Task: estimate the DFT-HSE06 result for orthorhombic Be2MgZn5S8 (space group Amm2).
Answer: ρ 3.483 g/cm^3, average nearest-neighbour interatomic distance 2.209 Å, unit-cell edge length a 7.542 Å, b-axis length 7.537 Å, c-axis lattice parameter 10.50 Å and avg. distance from Zn to its 4 NNs 2.347 Å

Q: What does BEEF-vdW give for a (010)-oriented orthorhombic HfPt3Pd4 surface (space group Immm) (film thickness 9.9 Å)?
A: The work function is 5.08 eV.

Task: estimate the N12 result for monoclinic Ca4AlGa3O10 (space group C2).
Answer: electron effective mass 0.40 m0

Task: estimate the DFT-PBEsol result for the B_C defect in tetragonal HgCoC4N4S4 (space group I-4) (B doping level: 12.5%).
Answer: theoretical energy separation between the highest filled and lowest empty states 0.098 eV

Task: estimate the r2SCAN+D3(BJ) result for the Ag_Si defect in monoclinic Sr2SiO4 (on 1 of 4 sublattice sites).
Answer: net spin magnetization integrated over the cell 3 μ_B and highest spin moment of any atom 0.615 μ_B

Q: What does DFT-HSE06 give for orthorhombic Hf2MoPtSi2 (space group Pmc21)?
A: The electronic DOS in a window of about ±0.4 eV centered on the Fermi energy is 0.493 states/eV per atom.

Q: What does DFT-r2SCAN give for Nb5Si3 (space group P63/mcm)?
A: The unit-cell edge length a is 7.555 Å and the c-axis lattice parameter is 5.253 Å.
Experimentally, Nb5Si3 (P63/mcm) has a = 7.521, c = 5.238 Å (hexagonal, stabilized by carbon, nitrogen and boron).

Task: estimate the DFT-HSE06 result for hexagonal MoNi2 (space group P6/mmm).
Answer: electronic DOS in a window of about ±0.4 eV centered on the Fermi energy 0.628 states/eV per atom

Q: What does SevenNet-l3i5 (machine-learned potential) give for K4CuAgSb2 (space group C2/m)?
A: The polycrystalline transverse sound velocity is 1.425 km/s and the elastic Debye temperature θD is 146.1 K.

Task: estimate the DFT-r2SCAN result for the As_O defect in cubic CdO (space group Fm-3m) (As doping level: 3.7%).
Answer: unit-cell edge length a 4.747 Å, average distance from the impurity site to the 6 nearest atoms 2.561 Å and change in average atomic volume 2.620 %

Task: estimate the DFT-r2SCAN result for the Sn_Ge defect in cubic Y4Ir7Ge6 (space group Im-3m) (Sn doping level: 8.33%).
Answer: electronic DOS in a window of about ±0.4 eV centered on the Fermi energy 0.344 states/eV per atom

Q: What does vdW-DF2 give for the Sn_Ta defect in M'-type GdTaO4 (on 1 of 4 sublattice sites)?
A: The theoretical largest spacing between adjacent energy levels near the Fermi level is 3.294 eV and the theoretical energy separation between the highest filled and lowest empty states is 0.000 eV.

Q: What does vdW-DF2 give for a (010)-oriented orthorhombic FeCoSi surface (space group Pnma) (film thickness 5.6 Å)?
A: The work function is 5.09 eV.

Task: estimate the r2SCAN+rVV10+SOC result for a (110)-oriented orthorhombic ordered Cd0.5Zn0.5S surface (space group Pmn21) (film thickness 10.2 Å).
Answer: ionization energy 6.18 eV

Q: What does BEEF-vdW give for a neutral Br vacancy in NbCl2BrI (space group Immm) (30-atom cell)?
A: The net spin magnetization integrated over the cell is 1 μ_B and the highest spin moment of any atom is 0.727 μ_B.

Q: What does r2SCAN+D3(BJ) give for tetragonal CuSn3O4 (space group I4mm)?
A: The magnetic moment per atom is 0.12 μB per atom.

Task: estimate the DFT-r2SCAN result for a (001)-oriented cubic IrAsTe surface (space group P213) (film thickness 6.2 Å).
Answer: CBM depth below vacuum 4.50 eV

Q: What does r2SCAN+D3(BJ) give for the (110) surface of Ca2ZnGa6 (space group C2/m) (5.0 Å film) (remark: doubtful: it includes the strain energy of another functional's geometry)?
A: The surface energy σ is 0.91 J/m².

Q: What does PET-OMAD-S (machine-learned potential) give for tetragonal Ti2MoP2 (space group P4/mbm)?
A: The bulk modulus B is 175 GPa.

Q: What does MACE-MPA-0 (machine-learned potential) give for trigonal FeIr2 (space group P-3m1)?
A: The frequency of the lowest Γ-point optical mode (negative values denote imaginary frequencies) is 73.62 cm-1.

Task: estimate the SCAN+rVV10 result for orthorhombic RuAl6 (space group Cmcm).
Answer: electronic DOS in a window of about ±0.4 eV centered on the Fermi energy 0.275 states/eV per atom

Q: What does DFT-HSE06 give for hexagonal LaPtSb (space group P63/mmc)?
A: The theoretical energy separation between the highest filled and lowest empty states is 0.049 eV.

Task: estimate the rVV10 result for a substitutional vanadium impurity at the Ta site (site 1 of 2) in 4Hb-TaS2 (on 1 of 12 sublattice sites).
Answer: electronic DOS in a window of about ±0.4 eV centered on the Fermi energy 0.550 states/eV per atom, spin polarization around the Fermi energy 5.45 % and highest spin moment of any atom 1.305 μ_B

Task: estimate the DFT-r2SCAN result for a neutral Se vacancy (site 4 of 5) in Hg6SSe5 (space group Cm) (24-atom cell, from the pure elements) (remark: doubtful: it includes the strain energy of another functional's geometry).
Answer: E_form 1.19 eV